monoclinic FeMoSi2 [P21, #4] was studied in r²SCAN+rVV10, where its magnetic moment per atom equals 0.45 μ_B/atom.
Within PET-OMat-S+D3(BJ) (machine-learned potential), InAlPAs [Pm] is found to have an average volume per atom of 24.1 Å³ per atom.
Within DFT (PBE), a (010) slab of orthorhombic CrWB2 [Amm2, #38] (7.6 Å slab) (remark: doubtful) is found to have a computed energy band gap of 0.00 eV.
A two-dimensional (2D) nanosheet of monoclinic SnGeSe4 [P2/m, #10] (layer number N = 1) was studied in DFT-LDA, where its conduction band minimum below the vacuum level equals 5.86 eV.
Neutral O in an interstitial position in monoclinic InGaTe2 [P2/m, #10] (24-atom supercell, elemental reference states) was studied in DFT (PBEsol) (remark: doubtful: it includes the strain energy of another functional's geometry), where its defect formation enthalpy ΔHf equals -1.20 eV.
Within r2SCAN meta-GGA, orthorhombic MoW2VS8 [Pmm2, #25] (remark: doubtful: it includes the strain energy of another functional's geometry) is found to have a mixing energy relative to W3VS8 and Mo3VS8 in the Pmm2 structure of -1.157 meV atom⁻¹.
The (11-20) surface of MgCd2S2Se [P3m1] (4.2 Å film) was studied in DFT (PBE), where its conduction band minimum below the vacuum level equals 3.75 eV.
Within PBE+D3(BJ), monoclinic GaAl3O6 [Pm, #6] (remark: doubtful: it includes the strain energy of another functional's geometry) is found to have a formation energy of -2.58 eV/atom.